Compound & System & Theory & Remark & Result \\
\hline
unsupported (001) nanosheet comprising 6 cationic layers of orthorhombic Pca21-HfO$_2$ & bulk polarization along c, 1×2 supercell, OH⁻ on the positive termination and H⁺ on the negative one, each at a coverage of 1 per 52 Å² cell & r²SCAN+rVV10 & not checked against measurements & polar displacement ratio u$_{mid}$/u$_{bulk}$ (mid-film component along u$_{bulk}$) 60 %; magnitude of the in-plane cation–anion polar displacement at the film center 0.042 Å; cation off-centering with respect to the anion sublattice in the middle of the film, toward the positive face 0.173 Å \\
unsupported (010) nanosheet comprising 8 cationic layers of orthorhombic Pca21-ZrO$_2$ & polarization along c, fluorine substituted for oxygen 2:1 on both surfaces, 2 O replaced per surface per 27 Å² cell & r²SCAN+rVV10 & not checked against measurements & polar displacement ratio u$_{mid}$/u$_{bulk}$ (mid-film component along u$_{bulk}$) 76 %; magnitude of the in-plane cation–anion polar displacement at the film center 0.219 Å; size of the out-of-plane polar shift between the cation and anion sublattices in the middle of the film 0.000 Å \\